Computed values

- GaPt4Sn (space group P4/mmm): DFT-r2SCAN imaginary part of the interband dielectric function at 0.5 eV 22, imaginary part of the interband dielectric function at 0.75 eV 13, imaginary part of the interband dielectric function at 1 eV 13, imaginary part of the interband dielectric function at 1.25 eV 14, imaginary part of the interband dielectric function at 1.5 eV 14, imaginary part of the interband dielectric function at 2 eV 13
- Na4PbS4 (space group P-421c): r²SCAN + SOC VB spin splitting 0.00 meV, magnitude of the conduction-band spin splitting 0.00 meV
- InMg2Sb2 (space group P-3m1): r²SCAN+rVV10 compression modulus 42 GPa
- CoCrRu (space group P21/m): DFT-r2SCAN avg. Bader vol. (Cr) 10.1 Å^3, avg. Bader vol. (Co) 11.5 Å^3, avg. Bader vol. (Ru) 15.7 Å^3